Computed values

Cs$_{4}$FeS$_{5}$ [P$\bar{1}$, triclinic] by r²SCAN+rVV10 -> mass density 3.49 g/cm³, cohesive energy 3.45 eV/atom
TmIr [Pm$\bar{3}$m, cubic] by r²SCAN (remark: 4f moments left out) -> net magnetic moment μ 0.00 Bohr magnetons per atom
GdB3O6 [C2/c] by PBE -> net magnetic moment μ 0.00 Bohr magnetons per atom
BeGa$_{2}$Te$_{4}$ [I$\bar{4}$, tetragonal] by r²SCAN -> mass density 5.41 g/cm³, energy relative to competing phases -5 meV/atom, cohesive energy 3.08 eV/atom
CoSbF$_{8}$ [P$\bar{1}$, triclinic] by r²SCAN+U -> largest atomic magnetic moment 2.92 μ_B, μ_0M_s 0.00 T, energy gain of the FM state over the most stable alternative spin configuration -1 meV per magnetic atom
KFeHfTe$_{4}$ [Cm, monoclinic] by HSE06 -> theoretical bandgap energy 0.83 eV
NaPtAs [I4$_{1}$md, tetragonal] by r²SCAN -> net magnetic moment μ 0.00 Bohr magnetons per atom
CsLiSe [P2$_{1}$3, cubic] by HSE06 -> theoretical bandgap energy 3.46 eV
Ca$_{2}$SnVO$_{6}$ [P2$_{1}$/c, monoclinic] by r²SCAN+U -> average volume per atom 11.6 Å³ per atom
K2Mg2BiSb [P4mm] by rev-vdW-DF2 -> mass density 3.91 g/cm³, energy relative to competing phases 2 meV/atom
Li2BeF4 [Fd-3m] by r²SCAN+rVV10 -> mass density 2.89 g/cm³, energy relative to competing phases 0 meV/atom, cohesive energy 4.86 eV/atom
SbBO$_{3}$ [P2$_{1}$3, cubic] by r²SCAN -> formation energy -1.95 eV/atom
Ag2PtCl6 [Fm-3m] by r²SCAN+rVV10 -> formation energy -0.56 eV/atom
Na$_{3}$LaI$_{3}$Br$_{3}$ [R3, rhombohedral] by r²SCAN+rVV10 -> average volume per atom 35.4 Å³ per atom
GaS [R-3m] by r²SCAN+rVV10 -> net magnetic moment μ 0.00 Bohr magnetons per atom
CsRb$_{2}$YBr$_{6}$ [P2$_{1}$, monoclinic] by HSE06 -> theoretical bandgap energy 5.80 eV
CrTi2O5 [Cc] by r²SCAN+U -> net magnetic moment μ 0.00 Bohr magnetons per atom
La$_{2}$Sm$_{3}$CuBi$_{3}$ [P6$_{3}$/mcm, hexagonal] by r²SCAN -> average volume per atom 29.4 Å³ per atom
Pd$_{4}$Se$_{3}$S [P4$_{2}$/nmc, tetragonal] by r²SCAN -> average volume per atom 21.1 Å³ per atom
Sr$_{5}$I$_{2}$O$_{12}$ [R$\bar{3}$, rhombohedral], NSP calculation by PBE -> mass density 5.13 g/cm³, cohesive energy 4.35 eV/atom
FeIrGe [F-43m], transition: Curie by PBE linear response -> Weiss constant θ from linear-response J$_{ij}$ 882 K, linear-response magnon bandwidth W 206 meV, linear-response spin-wave stiffness constant 489 meV Å²
aluminum oxyfluoride (AlOF) [Pnma, orthorhombic] by HSE06 -> theoretical minimum direct energy gap 7.30 eV, mass density 3.40 g/cm³
K$_{3}$Mo$_{4}$O$_{13}$ [I4/mmm, tetragonal] by r²SCAN -> net magnetic moment μ 0.00 Bohr magnetons per atom
thallium niobate (TlNbO$_{3}$) [R$\bar{3}$, rhombohedral] by PBEsol -> mass density 6.75 g/cm³
CaScPd$_{6}$Ge [R$\bar{3}$m, rhombohedral], NSP calculation by r²SCAN -> formation energy -0.71 eV/atom
SrCaO$_{2}$ [I4$_{1}$/amd, tetragonal] by r²SCAN+rVV10 -> formation energy -3.13 eV/atom
calcium titanate (CaTiO$_{3}$) [R$\bar{3}$, rhombohedral] by r²SCAN -> mass density 3.73 g/cm³, energy relative to competing phases 49 meV/atom, cohesive energy 6.46 eV/atom [experimental value: CaTiO3 (orthorhombic phase II, Pnma): density 4.1 g/cm³ (298 K)]
KNiRuO$_{4}$ [P2$_{1}$/m, monoclinic] by r²SCAN+U (remark: the magnetic order is undecided) -> net magnetic moment μ 0.14 Bohr magnetons per atom
Cs$_{2}$PtBrCl$_{3}$ [Amm2, orthorhombic] by r²SCAN -> net magnetic moment μ 0.00 Bohr magnetons per atom
ErCl3 [P63/m] by HSE06 (remark: 4f levels left out) -> theoretical minimum direct energy gap 5.11 eV
HfICl [Pnma, orthorhombic] by HSEsol -> theoretical minimum direct energy gap 1.28 eV, mass density 6.91 g/cm³, energy relative to competing phases 85 meV/atom
Rb$_{2}$HfSe$_{3}$ [Cmc2$_{1}$, orthorhombic] by PBE -> theoretical bandgap energy 1.62 eV